Calculated properties

MACE-MPA-0 (machine-learned potential) predicts that O8 Ti3 V1 (space group Cmmm, No. 65) ((001) in-plane biaxial strain of +1.2%) has an average volume per atom of 10.8 Å3/atom.